DFT results

r²SCAN gives the Cr-Pt-In compound CrPt9In2 in No. 123 a maximum spin moment within an atomic sphere of 2.97 μ_B.
r²SCAN+U+rVV10 gives thallium strontium manganese chloride (TlSrMnCl6) in No. 147 a maximum spin moment within an atomic sphere of 4.36 μ_B.